Formula  Symmetry  Functional  Result
tetragonal Co4 Ni4 Pd1  I4/mmm  r2SCAN  volumetric mass density 9.55 g cm⁻³; energy relative to the most stable decomposition products 41 meV/atom; cohesion energy 4.58 eV/atom; N(EF) 0.79 per eV per atom
hexagonal Bi1 Pb1  P6₃/mmc  r2SCAN  average volume per atom 34.2 Å³ per atom
orthorhombic Gd2 Mo1 O12 W2  P2₁2₁2₁  HSE06  calculated band gap 5.86 eV
rhombohedral O3 Ti1 V1  R3c  HSE06, on the structure from r2SCAN+U, of the electrons alone, at long wavelengths  refractive index from the HSE06 hybrid functional 3.076; birefringence at the HSE06 level 0.063
monoclinic Cu2 F8 Si1  C2/m  r2SCAN+U+rVV10  formation energy per atom -2.56 eV/atom
hexagonal B4 Ir1 Os3 (11-20) surface  P-6m2  r2SCAN  work function Φ 5.03 eV
hexagonal Au1 Cs1 Si1  P6₃/mmc  r2SCAN  shear modulus of elasticity 6 GPa; tensile modulus 17 GPa
orthorhombic Cr1 O4 W1  Cmmm  r2SCAN+U  average sound velocity vm 4.36 km s⁻¹; highest acoustic velocity v_max over all propagation directions 8.45 km s⁻¹; minimum acoustic velocity v_min over all propagation directions 2.61 km s⁻¹; longitudinal acoustic impedance of the polycrystalline aggregate 56.5 MRayl; amorphous limit of the lattice thermal conductivity at 300 K from the Cahill model 1.37 W m⁻¹ K⁻¹